Formula  Case  Theory  Remark  Result
Si(100)-(2×1), with one H on each dimer atom  etch step (*Si)2(*SiH)SiH + HCl(g) → (*Si)2SiHCl + *SiH2 (HCl breaking the Si-Si dimer bond; biaxially strained by +2%), 1.23 nm² cell  RPBE//r2SCAN+rVV10  not checked against measurements  adsorption energy of the pre-reaction complex (negative if exothermic) 0.06 eV; ΔE_rxn from isolated reactants to product -0.49 eV
hydroxylated α-cristobalite SiO2(101) with 4.9 single silanols per nm²  etch step (*CH2)2(*O)SiF + HCl(g) → (*CH2)(*O)SiClF + *CH3 (HCl breaking the Si-C back bond; CH2 in place of two of the site's O neighbours), 1.63 nm² slab cell  r2SCAN+rVV10  not checked against measurements  adsorption energy of the unreacted molecule (negative = exothermic) -0.51 eV; reaction energy referenced to the separated reactants -0.05 eV; ΔE_rxn (separated reactants → product, most favourable site found) -0.29 eV